Computed values

## Si(100)-(2×1):F with one F on each dimer atom, etch step (*Si)SiF3 + HF(g) → *SiH + SiF4(g) (HF breaking the last Si-Si back bond; once the site has reacted with 2 F2), 1.18 nm² surface cell
transition-state theory on r2SCAN+rVV10 results
remark: this method missed its lab check on barriers
log10 of the rate per vacant site in s⁻¹ for barrier crossing from the gas phase, 1 Torr and 25 °C: -17.0
log10 of the rate per vacant site in s⁻¹ for barrier crossing from the gas phase, 1 Torr and 250 °C: -8.7
log10 of the rate per vacant site in s⁻¹ for barrier crossing from the gas phase, 1 Torr and 600 °C: -4.2
log10(k/s⁻¹) from the adsorbed state at 25 °C: -11.8
log10(k/s⁻¹) from the adsorbed state at 250 °C: -1.6
log10(k/s⁻¹) from the adsorbed state at 600 °C: 3.8

## amorphous SiO2 with a surface OH density of 4.1 nm⁻², etch step (*O)SiF3 + PF5(g) → *OPF4 + SiF4(g) (PF5 breaking the last Si-O back bond; once the site has reacted with 2 HF), initial coordination shell of the reacting Si: 3 F at 1.56, 1.57 and 1.57 Å plus 1 O at 1.60 Å, scissile bond 1.60 Å, supercell area 1.45 nm²
transition-state theory on r2SCAN+rVV10 results
remark: this method missed its lab check on barriers; one patch of a glass that a learned potential made; one site of one small amorphous model; the surface is metastable, as it has a lower form
base-10 logarithm of the reaction rate in s⁻¹ per unoccupied site, starting from the gaseous reactant at 1 Torr and 25 °C: -14.3
base-10 logarithm of the reaction rate in s⁻¹ per unoccupied site, starting from the gaseous reactant at 1 Torr and 250 °C: -8.4
base-10 logarithm of the reaction rate in s⁻¹ per unoccupied site, starting from the gaseous reactant at 1 Torr and 600 °C: -5.1
log10(k/s⁻¹) for barrier crossing from the adsorbed state at 25 °C: -9.9
log10(k/s⁻¹) for barrier crossing from the adsorbed state at 250 °C: -1.0
log10(k/s⁻¹) for barrier crossing from the adsorbed state at 600 °C: 3.7

## Si0.5Ge0.5(100)-(2×1), with one H on each dimer atom, etch step (*Ge)2(*GeH)SiH + HF(g) → (*Ge)2SiHF + *GeH2 (HF breaking the Si-Ge dimer bond), at a site where one Si atom starts bonded to H at 1.49, Ge at 2.38, Ge at 2.39, Ge at 2.44 Å, 1.22 nm² cell
transition-state theory on HSE06-D3(BJ)//r2SCAN+rVV10 results
remark: r2SCAN+rVV10 missed its lab check on barriers; one random arrangement of the alloy
log10 of the rate per vacant site in s⁻¹ for barrier crossing from the gas phase, 1 Torr and 25 °C: -19.1
log10 of the rate per vacant site in s⁻¹ for barrier crossing from the gas phase, 1 Torr and 250 °C: -9.4
log10 of the rate per vacant site in s⁻¹ for barrier crossing from the gas phase, 1 Torr and 600 °C: -4.2
log10(k/s⁻¹) from the adsorbed state at 25 °C: -12.8
log10(k/s⁻¹) from the adsorbed state at 250 °C: -2.1

## H-terminated 4H-SiC(0001) (one H per surface Si atom), etch step (*C)3SiH + CH3(g) → (*C)3Si• + CH4(g) (CH3• taking H), 0.98 nm² surface cell
transition-state theory on r2SCAN+rVV10 results
remark: this method missed its lab check on barriers; on the hexagonally stacked one of this polytype's two terraces; semilocal DFT tends to lower or remove radicals' barriers
base-10 logarithm of the reaction rate in s⁻¹ per unoccupied site, starting from the gaseous reactant at 1 Torr and 25 °C: 3.0
base-10 logarithm of the reaction rate in s⁻¹ per unoccupied site, starting from the gaseous reactant at 1 Torr and 250 °C: 3.6
base-10 logarithm of the reaction rate in s⁻¹ per unoccupied site, starting from the gaseous reactant at 1 Torr and 600 °C: 4.1

## clean InAs(001) beta2(2x4), reaction AsH3(g) → AsH2* + H* (dissociative adsorption) at the two atoms of one dimer (bare As and bare As), first-layer dimer, supercell area 2.96 nm²
transition-state theory on HSE06-D3(BJ)//r2SCAN+rVV10 results
remark: r2SCAN+rVV10 missed its lab check on barriers; the saddle may be that of another motion
log₁₀ of the rate of crossing the barrier from the gas, per free site, in s⁻¹, at p = 1 Torr and T = 400 °C: -1.0
log₁₀ of the rate of crossing the barrier from the gas, per free site, in s⁻¹, at p = 1 Torr and T = 550 °C: -0.2
log₁₀ of the rate of crossing the barrier from the gas, per free site, in s⁻¹, at p = 1 Torr and T = 700 °C: 0.4
common logarithm of the rate constant in s⁻¹ for going from an intermediate over the barrier at 400 °C: 1.4
common logarithm of the rate constant in s⁻¹ for going from an intermediate over the barrier at 550 °C: 3.5
common logarithm of the rate constant in s⁻¹ for going from an intermediate over the barrier at 700 °C: 4.9

## fluorinated (0001)-oriented alpha-phase Al2O3, fluorine areal density 15.3×10¹⁴ cm⁻², ligand transfer F* + HI → I* + HF, which hands I to a top Al atom (originally bonded to 3 O and 3 F), 1.37 nm² surface cell
transition-state theory on rev-vdW-DF2//r2SCAN+rVV10 results
remark: r2SCAN+rVV10 missed its lab check on barriers; a lower path may exist
log10 of the rate per vacant site in s⁻¹ for barrier crossing from the gas phase, 1 Torr and 150 °C: -39.3
log10 of the rate per vacant site in s⁻¹ for barrier crossing from the gas phase, 1 Torr and 250 °C: -31.2
log10 of the rate per vacant site in s⁻¹ for barrier crossing from the gas phase, 1 Torr and 350 °C: -25.7
log10(k/s⁻¹) from the adsorbed state at 150 °C: -31.2

## amorphous Si2N2O with 1.7 NH2, 3.4 OH and 3.4 NH per nm², etch step (*NH)(*O)SiF2 + HCl(g) → (*O)SiClF2···*NH2 (HCl adding across the Si-N back bond; once the site has reacted with 1 HF), at the Si that starts bonded to F at 1.58, F at 1.60, O at 1.62 and N at 1.68 Å, 1.18 nm² cell
transition-state theory on HSE06-D3(BJ)//r2SCAN+rVV10 results
remark: r2SCAN+rVV10 missed its lab check on barriers; a higher saddle may lie on the way; a lower path may exist; its edge-sharing tetrahedra may be unusually reactive; one patch of a glass that a learned potential made; one site of one small amorphous model; other bonds change too; the saddle covers only a later part of the step; the surface is metastable, as it has a lower form
base-10 logarithm of the reaction rate in s⁻¹ per unoccupied site, starting from the gaseous reactant at 1 Torr and 25 °C: 2.1
base-10 logarithm of the reaction rate in s⁻¹ per unoccupied site, starting from the gaseous reactant at 1 Torr and 250 °C: 2.0
base-10 logarithm of the reaction rate in s⁻¹ per unoccupied site, starting from the gaseous reactant at 1 Torr and 600 °C: 2.0
log10 of the first-order rate constant (s⁻¹) for crossing the barrier from the path's starting structure at 25 °C: 0.6
log10 of the first-order rate constant (s⁻¹) for crossing the barrier from the path's starting structure at 250 °C: 5.6
log10 of the first-order rate constant (s⁻¹) for crossing the barrier from the path's starting structure at 600 °C: 8.2

## Cl-terminated Si0.75Ge0.25(001)-(2×1) at the in-plane lattice parameter of Si (−1.0% strain), reaction H(g) + Cl* → HCl(g) (abstraction by a radical) at a surface Si atom, 2.36 nm² surface cell
transition-state theory on HSE06-D3(BJ)//r2SCAN+rVV10 results
remark: r2SCAN+rVV10 missed its lab check on barriers; one random arrangement of the alloy
log₁₀ of the rate of crossing the barrier from the gas, per free site, in s⁻¹, at p = 1 Torr and T = 400 °C: 3.4
log₁₀ of the rate of crossing the barrier from the gas, per free site, in s⁻¹, at p = 1 Torr and T = 600 °C: 4.0
log₁₀ of the rate of crossing the barrier from the gas, per free site, in s⁻¹, at p = 1 Torr and T = 800 °C: 4.4
log₁₀ of the rate of crossing the barrier from the gas, per free site, in s⁻¹, at p = 1 Torr and T = 1000 °C: 4.7

## fluorinated ZnO(10-10) in the wurtzite structure, 11.9×10¹⁴ F/cm², ligand transfer F* + SiHCl(CH3)2 → Cl* + SiHF(CH3)2, which hands Cl to a top Zn atom (originally bonded to 4 F and 1 O), 1.34 nm² surface cell
transition-state theory on ωB97M-V//r2SCAN+rVV10 results
remark: r2SCAN+rVV10 missed its lab check on barriers; a lower path may exist; the surface is metastable, as it has a lower form
log10 of the rate per vacant site in s⁻¹ for barrier crossing from the gas phase, 1 Torr and 150 °C: 0.8
log10 of the rate per vacant site in s⁻¹ for barrier crossing from the gas phase, 1 Torr and 250 °C: 0.8
log10 of the rate per vacant site in s⁻¹ for barrier crossing from the gas phase, 1 Torr and 350 °C: 0.8
log10(k/s⁻¹) from the adsorbed state at 150 °C: 6.0
log10(k/s⁻¹) from the adsorbed state at 250 °C: 7.2
log10(k/s⁻¹) from the adsorbed state at 350 °C: 8.0

## SnF4(001), ligand transfer F* + TiCl4 → Cl* + TiFCl3, which hands Cl to a top Sn atom (originally bonded to 6 F), 1.65 nm² cell
transition-state theory on RPBE//r2SCAN+rVV10 results
remark: r2SCAN+rVV10 missed its lab check on barriers
log10 of the rate per vacant site in s⁻¹ for barrier crossing from the gas phase, 1 Torr and 150 °C: -12.6
log10 of the rate per vacant site in s⁻¹ for barrier crossing from the gas phase, 1 Torr and 250 °C: -10.2
log10 of the rate per vacant site in s⁻¹ for barrier crossing from the gas phase, 1 Torr and 350 °C: -8.4

## AlN(10-10) passivated with one NH2 group per top-layer Al and one H atom per top-layer N, reaction NH2* + H2S → SH* + NH3 (surface group's replacement), 0.93 nm² supercell
transition-state theory on HSE06-D3(BJ)//r2SCAN+rVV10 results
remark: not checked against measurements
base-10 logarithm of the forward reaction rate (s⁻¹ per vacant site) for the gaseous reactant at 1 Torr and 100 °C: -7.3
base-10 logarithm of the forward reaction rate (s⁻¹ per vacant site) for the gaseous reactant at 1 Torr and 200 °C: -5.4
base-10 logarithm of the forward reaction rate (s⁻¹ per vacant site) for the gaseous reactant at 1 Torr and 300 °C: -4.2
base-10 logarithm of the forward reaction rate (s⁻¹ per vacant site) for the gaseous reactant at 1 Torr and 400 °C: -3.3
log10 of the rate constant of crossing the barrier in s⁻¹ (from an intermediate, 100 °C): -3.0
log10 of the rate constant of crossing the barrier in s⁻¹ (from an intermediate, 200 °C): 0.2

## amorphous InGaZnO4 with 6.9 OH/nm², reaction O-ZrCl3* + H2O → O-ZrCl2(OH)* + HCl (co-reactant's ligand exchange; following O-H* + ZrCl4 → O-ZrCl3* + HCl; the grafted Zr is bonded to one O and one OH of the surface), 1.16 nm² surface cell
transition-state theory on rev-vdW-DF2//r2SCAN+rVV10 results
remark: r2SCAN+rVV10 missed its lab check on barriers; a higher saddle may lie on the way; one patch of a glass that a learned potential made; other bonds change too; the products lie above the transition state; the reference surface relaxed to a lower form
log₁₀ of the rate of crossing the barrier from the gas, per free site, in s⁻¹, at p = 1 Torr and T = 200 °C: 1.7
log₁₀ of the rate of crossing the barrier from the gas, per free site, in s⁻¹, at p = 1 Torr and T = 300 °C: 2.0
log₁₀ of the rate of crossing the barrier from the gas, per free site, in s⁻¹, at p = 1 Torr and T = 400 °C: 2.2
log10(k/s⁻¹) from the adsorbed state at 100 °C: 0.7
log10(k/s⁻¹) from the adsorbed state at 200 °C: 3.4
log10(k/s⁻¹) from the adsorbed state at 300 °C: 5.2

## Ge(111) surface with H termination, reaction Si3H8(g) + H* → Si2H5* + SiH4(g) (exchange with a surface group; the molecule's Si atom gives one of its own H atoms to the leaving group, and takes the surface's) at a surface Ge atom, 1.25 nm² surface cell
transition-state theory on ωB97M-V//r2SCAN+rVV10 results
remark: not checked against measurements
log₁₀ of the rate of crossing the barrier from the gas, per free site, in s⁻¹, at p = 1 Torr and T = 300 °C: -10.3
log₁₀ of the rate of crossing the barrier from the gas, per free site, in s⁻¹, at p = 1 Torr and T = 400 °C: -8.5
log₁₀ of the rate of crossing the barrier from the gas, per free site, in s⁻¹, at p = 1 Torr and T = 500 °C: -7.2
log10(k/s⁻¹) from the adsorbed state at 300 °C: -2.2
log10(k/s⁻¹) from the adsorbed state at 400 °C: -0.1
log10(k/s⁻¹) from the adsorbed state at 500 °C: 1.5

## β-Si3N4(0001) with a mixed termination of 6.0 NH2 nm⁻² and 6.0 NH nm⁻², etch step (*N)SiF3 + MeOH(g) → *NH + SiF3(OCH3)(g) (MeOH breaking the last Si-N back bond; once the site has reacted with 2 HF; the site also has a dative bond), 1.50 nm² surface cell
transition-state theory on RPBE//r2SCAN+rVV10 results
remark: r2SCAN+rVV10 missed its lab check on barriers; the reference surface relaxed to a lower form
base-10 logarithm of the reaction rate in s⁻¹ per unoccupied site, starting from the gaseous reactant at 1 Torr and 25 °C: -17.8
base-10 logarithm of the reaction rate in s⁻¹ per unoccupied site, starting from the gaseous reactant at 1 Torr and 250 °C: -9.8
base-10 logarithm of the reaction rate in s⁻¹ per unoccupied site, starting from the gaseous reactant at 1 Torr and 600 °C: -5.4

## Si(001) 2×1 surface, H-terminated away from the reaction site, with one Sb atom in the nearest top-layer site of the same kind not bonded to the reaction site, reaction SiH2Cl2(g) → SiH2Cl* + Cl* (dissociative adsorption) at the two atoms of one dimer (bare Si and bare Si), Sb with no H attached, in-plane cell area 2.36 nm2
transition-state theory on HSE06-D3(BJ)//r2SCAN+rVV10 results
remark: r2SCAN+rVV10 missed its lab check on barriers
log₁₀ of the rate of crossing the barrier from the gas, per free site, in s⁻¹, at p = 1 Torr and T = 600 °C: 3.9
log₁₀ of the rate of crossing the barrier from the gas, per free site, in s⁻¹, at p = 1 Torr and T = 800 °C: 3.5
log₁₀ of the rate of crossing the barrier from the gas, per free site, in s⁻¹, at p = 1 Torr and T = 1000 °C: 3.2

## c(4×4)α reconstruction of clean GaAs(001), reaction Al(CH3)3(g) → Al(CH3)2* + CH3* (dissociative adsorption; Al(CH3)2 goes to the As atom and CH3 to the Ga atom) at the two atoms of one dimer (bare Ga and bare As), middle dimer in its block, cell area 1.28 nm²
transition-state theory on rev-vdW-DF2//r2SCAN+rVV10 results
remark: r2SCAN+rVV10 missed its lab check on barriers
log₁₀ of the rate of crossing the barrier from the gas, per free site, in s⁻¹, at p = 1 Torr and T = 400 °C: 3.7
log₁₀ of the rate of crossing the barrier from the gas, per free site, in s⁻¹, at p = 1 Torr and T = 550 °C: 3.0
log₁₀ of the rate of crossing the barrier from the gas, per free site, in s⁻¹, at p = 1 Torr and T = 700 °C: 2.5

## Cu(111) clean surface, reaction AlMe3 → AlMe2* + Me* (dissociative adsorption), 0.88 nm² surface cell
transition-state theory on RPBE//r2SCAN+rVV10 results
remark: r2SCAN+rVV10 missed its lab check on barriers
log₁₀ of the rate of crossing the barrier from the gas, per free site, in s⁻¹, at p = 1 Torr and T = 400 °C: -4.2